{"formula": "monoclinic V2Cs2O5", "sg": "C2/m, no. 12", "xc": "hybrid DFT (HSE06)", "calculated band-gap energy [eV]": 3.18}